Q: What does SCAN give for zinc-blende Si$_{0.5}$Ge$_{0.5}$?
A: The ΔE relative to I$\bar{4}$m2 is -385.3 meV/atom.

Task: estimate the PBEsol result for ordered Sn$_{0.5}$Ge$_{0.5}$ (P6$_3$mc, hexagonal) (remark: doubtful: it includes the strain energy of another functional's geometry).
Answer: ΔE relative to I$\bar{4}$m2 -63.74 meV/atom